Compound & Symmetry & System & Functional & Sn isomer shift relative to CaSnO₃ or SnO₂ [mm/s] & Sn quadrupole splitting [mm/s] & Electric field gradient V_zz at Sn [×10²¹ V/m²] & Asymmetry parameter of the electric field gradient at Sn \\
\hline
Sr6In5Sn & Cmmm & 119Sn Mössbauer spectrum & r2SCAN meta-GGA & 2.14 & -0.42 & 5.11 & 0.01 \\